First-principles data

With r2SCAN with HSE06 band edges, we obtain for Dy_Ca in calcium cyanamide [R-3m] (defect formation energy minimized over growth conditions) (remark: further charges may be stable) an energy of formation for net charge +1 with the electron chemical potential at the VBM of -2.00 eV and an energy of formation for net charge -1 with the electron chemical potential at the VBM of 5.99 eV.

Calculations on Pm_Dy in DyPSe₃S [P-1] (defect formation energy minimized over growth conditions) with r2SCAN+rVV10 with HSE06 band edges yield an energy of formation for net charge 0 with the electron chemical potential at the VBM of -0.04 eV, an energy of formation for net charge -1 with the electron chemical potential at the VBM of 2.38 eV and an energy of formation for net charge -2 with the electron chemical potential at the VBM of 5.08 eV.